DFT results

[PBEsol+DMFT] intermetallic Mn2CoSn (No. 216): calculated bandgap = 0.00 eV
[r2SCAN+rVV10] Cu2InGaO4 (copper indium gallium oxide) (No. 12): average volume per atom = 12.1 A^3/atom
[AM05] BaAg2NbS4 (barium silver niobium sulfide) (No. 23): electronic density of states near the Fermi level (within about 0.2 eV) = 0.677 states/eV per atom
[r²SCAN] FeNaO6Br (No. 149), constrained to the NaFeO6I lattice (remark: without LO-TO splitting): top zone-centre optical mode = 685 cm-1
[GGA-PBEsol] ordered NiGa0.5Al0.5 (No. 123): room-temperature resistivity = 7.7 micro-ohm cm
[GGA-PBEsol] intermetallic MoAu4 (No. 166): calculated bandgap = 0.00 eV
[r²SCAN] ZrMoSn2S8 (zirconium molybdenum tin sulfide) (No. 12): E_f = -0.79 eV atom⁻¹
[DD-r2SCANH] ordered Sn0.75Ge0.25O2 (No. 115): calculated bandgap = 4.08 eV
[SevenNet-0 (machine-learned potential)] ordered Al0.5In1.5O3 (No. 146): lowest optical phonon frequency at Γ (imaginary shown as negative) = 123.4 cm-1
[LDA+SOC] MoGeO2 (No. 12), constrained to the MoSnO2 lattice: magnetic moment per atom = 0.00 μB per atom
[optPBE-vdW] Zr2HfNbSe8 (C2/m), -1% biaxial strain in the (100) plane: electronic density of states near the Fermi level (within about 0.4 eV) = 0.360 states/eV per atom, E_strained − E_unstrained = 1.317 meV/atom, average in-plane stress (tensile positive) = -0.795 GPa
[HSE] intermetallic YZr3Al8 (No. 156): average volume per atom = 18.2 A^3/atom